crystal & case & functional & remark & result \\
\hline
glassy InGaZnO$_4$ & Zn atom (with a share of the trapped electrons; neighbours O at 1.96, 2.02 and 2.05 Å; nearest metal Ga at 2.34 Å; 2.4 Å from the defect) at interstitial H (charge -1; as a hydroxyl; nearest metals Zn at 2.4 Å, Zn at 2.5 Å, Zn at 2.6 Å, In at 2.6 Å and Ga at 2.8 Å) & LAK on r2SCAN geometries & such values missed their lab check; a learned potential made the glass; it may ionize in a larger cell; metals trap two of the electrons, and in HSE06 such forms are almost never as stable as charge +1 & nuclear quadrupole coupling constant C_Q of ⁶⁷Zn -18.0 MHz; η$_Q$ 0.23 \\
amorphous Ga-Zn oxide (Ga:Zn = 1:2) & Zn atom (bonded to 4 O; 3.08 Å from the defect) at an O vacancy holding two H (charge 0; as two H on metals; the missing O was bonded to 1 Ga and 3 Zn; nearest metals Zn at 1.6 Å, Ga at 1.9 Å, Zn at 1.9 Å, Zn at 3.0 Å and Zn at 3.2 Å) & LAK on r2SCAN geometries & such values missed their lab check; a learned potential made the glass & nuclear quadrupole coupling constant C_Q of ⁶⁷Zn 37.8 MHz \\